transition-state theory on r2SCAN+rVV10 (no better than guessing on published processes) predicts that the initial uptake of MoCl5 after the inhibitor pinacolborane (100 Pa; a layer with a one-molecule gap in each cell wherever it stays) on bare Mo(110) as against amorphous SiO$_{2}$ with 4.1 × 10¹⁴ OH/cm² (precursor pressure of 10 Pa) (remark: this method missed its lab check on sticking probabilities; first steps on ideal surfaces, not a film's selectivity; one patch of a glass that a learned potential made; the slab has a lower form; this approach missed its lab check on selectivity; uptake on Mo(110) is rough; uptake on SiO2 is rough) has a log10[uptake rate on Mo(110) / uptake rate on SiO$_{2}$] at 250 °C of 1.0 and a log10[uptake rate on Mo(110) / uptake rate on SiO$_{2}$] at 400 °C of 1.8.